Computed values

Compound  Space group  Case  Method  Remark  Result
Ti<sub>2</sub>PbC MAX phase  -  -  DFT (r2SCAN)  -  one-dimensional r.m.s. amplitude of vibration of titanium atoms at 0 K 0.040 angstrom; one-dimensional r.m.s. amplitude of vibration of lead atoms at 0 K 0.031 angstrom; one-dimensional r.m.s. amplitude of vibration of carbon atoms at 0 K 0.053 angstrom
ZnSnSbAs  R3m, #160  temperature: 300 K  r²SCAN+rVV10  -  median heat-carrier MFP 120 nm; median group velocity of heat-carrying phonons 1.9 km s⁻¹; thermal-conductivity-weighted median phonon lifetime 69 ps
Na<sub>2</sub>GeO<sub>3</sub>  Cmc2<sub>1</sub>, #36  temperature: 300 K  DFT (r2SCAN)  -  lattice thermal conductivity κ<sub>L</sub> 5.0 W/(m K); lattice thermal conductivity κ<sub>l</sub> in the absence of isotopic disorder 5.0 W/(m K); polycrystalline lattice thermal conductivity (100 nm grain size) 3.6 W/(m K); phonon thermal diffusivity 2.1 mm²/s; volumetric specific heat at constant volume 2.37 MJ/(m³ K); heat-capacity-weighted relative anharmonic linewidth (% of phonon frequency) 2.7
RbSb<sub>2</sub>  C2/m, #12  negative charge carriers (e⁻)  HSE06+SOC  -  maximum power factor per unit relaxation time (PF/τ) at 300 K 13 ×10¹⁰ W/(m K² s); maximum power factor per unit relaxation time (PF/τ) at 600 K 39 ×10¹⁰ W/(m K² s); maximum power factor per unit relaxation time (PF/τ) at 900 K 63 ×10¹⁰ W/(m K² s)
CaHgO<sub>2</sub>  R-3m, #166  valence-band holes  HSE06+SOC  -  thermoelectric power (TEP) at 900 K with doping of 1e+18 per cubic centimetre 764 μV/K; thermoelectric power (TEP) at 900 K with doping of 1e+19 per cubic centimetre 566 μV/K; thermoelectric power (TEP) at 900 K with doping of 1e+20 per cubic centimetre 371 μV/K; thermoelectric power (TEP) at 900 K with doping of 1e+21 per cubic centimetre 192 μV/K
Sr<sub>3</sub>Ga<sub>2</sub>As<sub>4</sub>  C2/c, #15  temperature: 300 K  r²SCAN+rVV10  -  cubic anharmonic force as a percentage of the harmonic force at classical thermal displacements 19; 100 × τ<sub>4ph</sub>⁻¹/τ<sub>total</sub>⁻¹ for heat-carrying modes 8; percentage contribution of tunneling to thermal conductivity 11
YSb<sub>3</sub>O<sub>9</sub>  P2<sub>1</sub>/m, #11  temperature: 300 K  DFT (r2SCAN)  -  cubic anharmonic force as a percentage of the harmonic force at classical thermal displacements 13; 100 × τ<sub>4ph</sub>⁻¹/τ<sub>total</sub>⁻¹ for heat-carrying modes 3; percentage contribution of tunneling to thermal conductivity 3
Cs2ZnI4  Pnma  -  r²SCAN and r²SCAN+rVV10  -  electronic dielectric constant 3.31; ε<sub>0</sub> − ε<sub>∞</sub> 4.86; refractive index 1.82; refractive index anisotropy (Δn) 0.026; optical reflectivity at photon energies below E<sub>g</sub> 0.084; electronic polarizability 32.8 Å³ per formula unit
Ag<sub>2</sub>CdGeS<sub>4</sub>  I-42m, #121  -  r²SCAN+SOC  The undoped crystal's own electrons and holes change the coefficient by 10 μV/K or more up to 10¹⁸ per cm³ at 900 K, and the second set's often at heavier doping and lower temperature too. Those values hang on the gap, and on giving electrons and holes the same relaxation time. r2SCAN usually makes a gap too narrow. HSE06 gives these bands a gap of 1.63 eV  intrinsic Seebeck coefficient at 600 K with DOS scattering -763 μV/K; intrinsic Seebeck coefficient at 900 K with DOS scattering -490 μV/K
InTi4N3  P63/mmc  -  DFT (r2SCAN)  -  median phonon energy weighted by contribution to the resistivity at 77 K 26 meV
KLiSi<sub>2</sub>O<sub>5</sub>  P2<sub>1</sub>, #4  temperature: 300 K  DFT (r2SCAN)  -  cubic anharmonic force as a percentage of the harmonic force at classical thermal displacements 14; 100 × τ<sub>4ph</sub>⁻¹/τ<sub>total</sub>⁻¹ for heat-carrying modes 21; percentage contribution of tunneling to thermal conductivity 20
Ca<sub>3</sub>Zn<sub>3</sub>Te<sub>2</sub>O<sub>12</sub>  Ia-3d, #230  -  DFT (r2SCAN)  without LO-TO splitting  ω<sub>max</sub>(Γ) 757 1/cm
ordered CuTe<sub>0.5</sub>Se<sub>1.5</sub>  Cc, #9  negative charge carriers (e⁻)  HSE06+SOC  -  maximum power factor per unit relaxation time (PF/τ) at 300 K 5.4 ×10¹⁰ W/(m K² s); maximum power factor per unit relaxation time (PF/τ) at 600 K 16 ×10¹⁰ W/(m K² s); maximum power factor per unit relaxation time (PF/τ) at 900 K 25 ×10¹⁰ W/(m K² s)
LiNd<sub>2</sub>HO<sub>3</sub>  Immm, #71  -  hybrid DFT (HSE06)  -  electronic dielectric constant 4.67; refractive index 2.16; refractive index anisotropy (Δn) 0.104; optical reflectivity at photon energies below E<sub>g</sub> 0.135; electronic polarizability 10.7 Å³ per formula unit
HgAsP  R3m, #160  -  r²SCAN+rVV10 and r²SCAN  -  frequency of the most intense IR-active phonon 339 1/cm; intensity of the strongest infrared line 11.8 km/mol; combined IR intensity of all vibrational modes 14.7 km/mol; highest polar LO phonon frequency 428 1/cm
Ba<sub>5</sub>BiSbO<sub>2</sub>  P4/mmm, #123  negative charge carriers (e⁻)  r²SCAN+SOC  The undoped crystal's own electrons and holes change the coefficient by 10 μV/K or more up to 10¹⁸ per cm³ at 600 K and up to 10¹⁹ at 900 K, and the second set's often at heavier doping and lower temperature too. Those values hang on the gap, and on giving electrons and holes the same relaxation time. r2SCAN usually makes a gap too narrow. HSE06 gives these bands a gap of 0.52 eV  thermoelectric power (TEP) at 600 K with doping of 1e+18 per cubic centimetre -279 μV/K; thermoelectric power (TEP) at 600 K with doping of 1e+19 per cubic centimetre -239 μV/K; thermoelectric power (TEP) at 600 K with doping of 1e+20 per cubic centimetre -94 μV/K